The 12 O atoms (those within 4 Å of the defect) at an O vacancy (charge +2; the missing O was bonded to 4 Zn; nearest metals Zn at 2.0 Å, Zn at 2.1 Å, Zn at 2.3 Å, Zn at 2.5 Å and Zn at 3.5 Å) in a-In-Zn-O (cation ratio In:Zn = 1:2) was studied in r2SCAN (remark: not checked against measurements; a learned potential made the glass; includes a lasting rearrangement of the glass; without the cell's charged background, about 0.2 eV higher per unit of positive charge), where its mean O 1s binding energy shift in the initial-state approximation, relative to the same atoms without the defect equals 0.14 eV. Within harmonic transition-state theory on rev-vdW-DF2, the reaction Ru(Me-amd)2(CO)2* → Ru(CH3NC(CH3)NCH2)(Me-amd)(CO)2* + H* on Ru(0001) precovered with 4.4 C2H5 per nm² (1.59 nm² cell, Me-amd: N,N'-dimethylacetamidinate) (remark: this method missed its lab check on clean surfaces' barriers; the layer rearranges into a higher form than its reference, and a lower one may exist; the search may have missed a lower arrangement of the layer; may be too fast, as any rise to the separated fragments isn't counted) is found to have a log10 of the rate constant of the forward reaction in s⁻¹ at 200 °C of 9.4, a log10 of the rate constant of the forward reaction in s⁻¹ at 300 °C of 10.1, a log10 of the rate constant of the forward reaction in s⁻¹ at 400 °C of 10.6 and a base-10 logarithm of the reaction probability per incident gas molecule at 300 °C, if not blocked by the layer of 0.0. Within DD-RSH-CAM, interstitial Al in HfZrO4 [P-1] (an ordered alloy) (remark: a lower state may be missing; a charge may not be stable; this method missed its lab check) is found to have a donor level (+1/0) above E_v of 5.85 eV, a donor level (+1/0) below E_c of 0.67 eV, an acceptor level (0/−1) above E_v of 5.96 eV and an acceptor level (0/−1) below E_c of 0.57 eV. Within DD-r2SCAN, a Si vacancy adjacent to C-site S in 4H-silicon carbide [#186] (on the hexagonal site of C and the quasi-cubic site of Si, net spin 1 μB at charge -1 and 0 μB at charge -2) (remark: such barriers missed their lab check, and real ones can be far lower) is found to have a classical activation energy for electron capture at charge -1, from the CC diagram of 0.24 eV, a Marcus-theory energy barrier to electron capture, initial charge -1 of 0.26 eV and a nonradiative hole capture barrier in the Marcus approximation, charge state -2 before capture of 2.41 eV. Within r2SCAN on HSE06 geometries, a H interstitial defect adjacent to Al-site Ti in AlN (aluminum nitride) (charge +1, spin 1/2, about Cs symmetry, nucleus: Ti with 4 N at 1.94 to 2.14 Å, part of the defect and with the most spin) (remark: transition-metal guests' couplings missed their lab check; this charge is never the stable one; much of the isotropic part may be the PAW potential's error; the orbital term is left out, and may be large; in a test radical the isotropic part was over 25% off the all-electron value) is found to have a ⁴⁷Ti isotropic hyperfine coupling constant of 27.3 MHz. A surface Si atom (bonded to 3 N, and to Cl of the adsorbate; 0.4 Å above the adsorbate-free surface's top heavy atom; Si-N 1.70 to 1.73 Å, Si-adsorbate Cl 2.04 Å) beside reacted SiCl4 (split into Cl2Si (on N) and 2 × Cl (on Si)) on bare β-Si3N4(10-10) (coverage 0.76 per nm²) was studied in PBEsol ΔSCF on r2SCAN+rVV10 geometries (remark: its lab check passed, but had no case like this; other products may be lower), where its Si 2p3/2 BE (vs. E_vac of the adsorbate-free surface, one-point calibration to experiment) equals 107.78 eV and its Si 2p3/2 binding energy shift relative to the substrate peak equals 0.51 eV. Within rev-vdW-DF2, the band of the O-H stretch of OH bonded to Ga and In (one mode per cell) at the reacting site before the step O-H* + WF6 → O-WF5* + HF on amorphous InGaZnO4 with 6.9 OH/nm² (1.2 nm² cell) (remark: one small patch, and a learned potential made the glass) is found to have a mean length of the bonds involved in the stretch of 0.975 Å. The reaction O-Ni(acac)* + NH3 → O-Ni(NH2)* + Hacac (co-reactant's ligand exchange; following O-H* + Ni(acac)2 → O-Ni(acac)* + Hacac; the grafted Ni is bonded to one O and one OH of the surface) on α-cristobalite SiO2(101) with single silanols (one OH per surface Si) at 4.9 per nm² (1.63 nm² cell) was studied in rev-vdW-DF2//r2SCAN+rVV10 (remark: not checked against measurements), where its adsorption energy before reaction (negative if bound) equals -1.61 eV and its reaction energy for the lowest-energy site found, between separated reactants and separated products equals 1.06 eV. pyridine adsorbed on InP(100)-(2×2), ending in P dimers with one H each (coverage 0.72 per nm², intact) was studied in r2SCAN+rVV10 (remark: not checked against measurements), where its binding energy to the surface (negative if bound) equals -0.72 eV. a regular Si-Si bond near the SiO2/relaxed Si0.5Ge0.5(001) interface (0.7 Å into the Si0.5Ge0.5 from interface 2, total charge 0, reaction: Si-Si + HF → Si-F + H-Si) was studied in RPBE (remark: one path at one site in one model; not checked against measurements), where its E_a (forward) equals 1.39 eV, its activation energy of the reverse reaction equals 1.48 eV and its ΔE = E_final − E_initial equals -0.09 eV. The etch step (*Ge)2(*GeH)Ge• + CCl4(g) → (*Ge)2(*GeH)GeCl + CCl3(g) (the dangling bond taking Cl from CCl4) on H-terminated Ge(100)-(2×1) (one H per dimer atom) (1.28 nm² cell) was studied in HSE06-D3(BJ)//r2SCAN+rVV10 (remark: its k-points omit Γ, so the gap may be too wide), where its lowest unoccupied energy level of the slab relative to vacuum after the reaction step and removal of any gaseous product equals -3.67 eV. the reaction Rh(acac)(cod)* → Rh(acac)* + cod* on Rh(211) precovered with 11.2 H per nm² (1.78 nm² cell, acac: acetylacetonate, cod: 1,5-cyclooctadiene) was studied in harmonic transition-state theory on optB88-vdW//rev-vdW-DF2 (remark: the same calculation in rev-vdW-DF2 missed its lab check on clean surfaces' barriers; a lower path may have been missed; only an estimate, as no saddle converged; may be too fast, as any rise to the separated fragments isn't counted), where its log10 of the rate constant of the forward reaction in s⁻¹ at 200 °C equals 4.3, its log10 of the rate constant of the forward reaction in s⁻¹ at 300 °C equals 5.8, its log10 of the rate constant of the forward reaction in s⁻¹ at 400 °C equals 6.8 and its base-10 logarithm of the reaction probability per incident gas molecule at 300 °C, if not blocked by the layer equals 0.0. Within PBEsol, zinc-blende-type GaN alloyed with Ca and Nb at cation fractions of 8.33% and 4.17%, respectively (stress-free, one quasi-random Ga42Ca4Nb2N48 cell) (remark: not checked against measurements) is found to have a total energy difference with respect to the wurtzite phase of 62.4 meV per formula unit. Within r2SCAN, InP (F-43m) with Zr on 3.12% of the In sites (6.1×10²⁰ cm⁻³) (periodic array of neutral dopants, at the undoped r2SCAN+rVV10 lattice, site symmetry -42m, no spin-orbit coupling) (remark: the same calculation in HSE06 missed its lab check; another form is close in energy, and other methods may prefer it; the band is ill-defined at some k-points; dopant states pin the Fermi level, so the carrier count is an estimate) is found to have a Fermi level position above the VBM of 1.413 eV and an optical band gap widening of 0.345 eV. Within PBEsol on HSE06 geometries, an O vacancy (charge +2; 0.2 Å into the amorphous InGa3Zn2O8 from the interface; nearest its centre are O at 1.9 Å, O at 2.2 Å and Al at 2.2 Å) in a stack of bilayer of a-Al2O3 on top of a-InGa3Zn2O8 (remark: atoms' shifts narrowly missed their lab check; one small model of the interface; includes a wider rearrangement of the stack) is found to have a defect-induced initial-state O 1s CLS of a single atom at 1.9 Å from the centre of the defect of 0.01 eV, a defect-induced initial-state O 1s CLS of a single atom at 2.2 Å from the centre of the defect of 0.36 eV, a defect-induced initial-state Al 2p CLS of a single atom at 2.2 Å from the centre of the defect of 0.22 eV, a defect-induced initial-state Al 2p CLS of a single atom at 2.4 Å from the centre of the defect of 0.20 eV, a defect-induced initial-state Ga 2p CLS of a single atom at 2.4 Å from the centre of the defect of 0.34 eV and a defect-induced initial-state O 1s CLS of a single atom at 2.5 Å from the centre of the defect of 0.38 eV. Hf-site Zr adjacent to Hf-site Mg in monoclinic hafnia [#14] (charge -1, spin 1/2, about C1 symmetry, nucleus: Hf with 7 O at 2.04 to 2.23 Å, 2.23 Å from the atom with the most spin) was studied in DD-PBE0 on HSE06 geometries (remark: this charge is never the stable one), where its spin-up minus spin-down electron count in the atom's Voronoi cell equals -0.011 electrons. the reaction HfCpN* → Hf(Cp)* + N* on Hf/N-terminated HfN(100) was studied in optB88-vdW//rev-vdW-DF2 (remark: this method puts whole depositions too far uphill), where its energy change of the surface reaction, each species adsorbed on its own equals 2.46 eV. A self-supporting film (orientation (0001), thickness 1.16 nm) of Ti (titanium) [#194] (5 atomic layers, 300 K, current along [1-100]) was studied in r2SCAN (remark: not checked against measurements; magnetic here, unlike the bulk, perhaps spuriously; functionals differ widely on its moments), where its ballistic-limit G/W equals 7.44 G₀/nm, its conductance per unit cross-section in the ballistic limit equals 0.497 ×10¹⁵ S/m², its ballistic conductance per unit area normalised by its bulk value equals 0.836, its σ/σ_bulk (same constant τ) equals 0.739 and its proportion of the ballistic conductance G_bal in the spin channel with the higher transmission equals 50 %. Within DD-PBE0, chlorine interstitial defect in a-In-Ga-O, In/Ga = 1/5 (remark: a learned potential made the glass; not checked against measurements; a lower hop is often missed; one hop doesn't show how mobile it is) is found to have a σ(E_m,min) over sites, Cl single hop, q = -1 of 0.73 eV. Within rev-vdW-DF2//r2SCAN+rVV10, the reaction Cl* + AlMe2* → AlMe2Cl (ligand's removal by a reducing agent's fragment; following AlMe2Cl → AlMe2* + Cl*; the grafted Al is bonded to four Ta of the surface) on Ta(110) clean surface (1.23 nm² cell) (remark: not checked against measurements; the starting surface has a lower form) is found to have an energy of reaction to the separated products of 2.73 eV. gaseous CrO2(NMe2)2⁻ (doublet, anion of: bis(dimethylamido)dioxochromium) was studied in ωB97X-D3(BJ), where its centre-to-ligand Cr–O distance equals 1.595 Å, its centre-to-ligand Cr–N distance equals 1.892 Å, its N–Cr–N valence angle equals 99 deg, its smallest angle between Cr–N and Cr–O bonds at the same Cr atom equals 109 deg, its widest angle at chromium between Cr–N and Cr–O bonds equals 110 deg and its O–Cr–O valence angle equals 119 deg. hexagonal 2H-MoSe2 (P63/mmc) with Mo sites 4.17% occupied by Ti (6.7×10²⁰ dopants/cm³) (bulk layered crystal, periodic array of neutral dopants, at the undoped r2SCAN+rVV10 lattice, no spin-orbit coupling) was studied in HSE06 on r2SCAN+rVV10 geometries (remark: not checked against measurements), where its calculated intrinsic band gap of the host material equals 1.388 eV. Within rev-vdW-DF2, a cyclopentadienyl (Cp) adlayer on Si/Ti-terminated Ti5Si3(0001) (1.44 nm² cell) (remark: not checked against measurements; the surface itself rearranges; a forced packing, past saturation) is found to have an E_f per adsorbate at 4.9 nm⁻² (average, referenced to CH4(g) and H2(g)) of 5.36 eV. (Ga, V):ZrO2, antipolar orthorhombic Pbca, Ga/(all cations) = 3.12%, V/(all cations) = 3.12% (stress-free, one quasi-random Zr30GaVO64 cell) was studied in r2SCAN (remark: not checked against measurements), where its ΔE relative to the polar Pca2_1 phase equals 8.4 meV per formula unit. the elementary step cyclo[CH(SiI3)CHCHCHCH]* → cyclo[CH(SiI2)CHCHCHCH]* + I* on the Co/Si-terminated CoSi2(110) surface was studied in RPBE//rev-vdW-DF2 (remark: DFT didn't follow the whole path), where its forward barrier E_a,fwd, referenced to the adsorbed reactant equals 0.74 eV and its transition-state energy relative to the gas-phase reactant equals 0.81 eV. Within PBEsol on r2SCAN geometries, vacancy-mediated Y diffusion in IrAl [#221] (on Ir's site, paired with a vacancy of Ir) (remark: the same calculation in r2SCAN missed its lab check; may not be converged with the cell's size; an upper bound) is found to have an E_a for diffusion at constant c_v of 3.76 eV. Al-site Mg adjacent to Al-site Ge in α-aluminum oxide [#167] (in its lowest form at each charge) was studied in r2SCAN (remark: the pair may not be bound; not checked against measurements), where its charge-state -2 relaxation volume, Fermi level pinned to the valence band edge equals 17.3 Å3, its Ω_rel for q = -2 with E_F at the conduction-band minimum equals 1.4 Å3, its biaxial strain coefficient of the formation energy ((001) plane, tensile strain positive) in charge state -2, Fermi energy at the valence-band maximum equals -695 meV/%, its dE_f/dε for uniaxial stress ∥ [100] (ε > 0 in tension, q = -2, E_F = E_VBM, min. over orientations) equals -270 meV/% and its maximum strain derivative of the defect formation energy over orientations, uniaxial tension along [100], charge state -2, Fermi level at the VBM equals -229 meV/%. The nearest metal to an H on metal at interstitial H (charge -1) in amorphous In-Ga-Zn oxide (In:Ga:Zn = 2:1:2) was studied in LAK on r2SCAN geometries (remark: such values missed their lab check; a learned potential made the glass; some sites include a lasting rearrangement of the glass; most sites probably have a lower form), where its mean absolute ⁷¹Ga quadrupolar coupling constant C_Q over 5 sites where that atom is Ga equals 16.1 MHz, its lowest absolute value of e²qQ/h (C_Q) for ⁷¹Ga among 5 such sites occupied by gallium equals 9.7 MHz, its highest gallium-71 quadrupolar coupling magnitude C_Q across 5 sites where the atom is gallium equals 23.0 MHz and its ⁷¹Ga NMR C_Q magnitude spread (1σ, 5 sites where that atom is Ga) equals 6.1 MHz. Sb at the Σ13 (431)[-111] symmetric tilt grain boundary in bcc Mo (one solute atom per 1.01 nm²) was studied in r2SCAN (remark: only its sign was checked against measurements), where its change in Griffith work of interfacial separation per solute atom (Rice-Wang, negative if embrittling), solute at the energetically preferred site on either fracture surface equals -2.56 eV and its areal change in separation energy caused by the solute, for the most favorable site on either fracture surface equals -0.41 J m⁻². Within PBEsol + Kubo-Greenwood, randomly located nitrogen interstitial defects (N_i) in TiAl (titanium aluminide) [#123] (5.9 per 100 lattice sites, atoms at rest, averaged over directions) (remark: not checked against measurements) is found to have a residual electrical resistivity of 50.6 μΩ cm and a concentration-normalised residual resistivity of the defects of 8.6 μΩ cm per % of sites. a •As≡Ga3 dangling bond with an added F, near the interface of HfO2 on GaAs(110) (1.1 Å into the GaAs from interface 2, the lower (110) face of GaAs against HfO2) was studied in HSE06 (remark: one site in one model; the passivant doesn't stay bonded at the defect; the defect moves or rebonds away from this site; its depth differs with its charge), where its total spin magnetization in charge state -1 equals 1 Bohr magnetons, its d_min of the F atom (bond to Hf, q = -1) equals 2.074 Å, its intrinsic atomic orbital charge, F atom, q = -1 equals -0.53 e and its largest atomic Hirshfeld spin population, on As, charge state -1 equals 0.64 Bohr magnetons. SiHCl3* dissociating into SiHCl2* and Cl* on Ni/Si-terminated NiSi (111) precovered with 1.9 1-dimethylamino-2-propoxide per square nanometre (1.54 nm² cell, dmap: 1-dimethylamino-2-propoxide) was studied in harmonic transition-state theory on RPBE//rev-vdW-DF2 (remark: the layer has a lower arrangement that the search missed; the saddle is mainly another motion than the bond's breaking), where its log10 of the reverse reaction rate per site in s⁻¹ at unit coverages and 300 °C equals -8.5.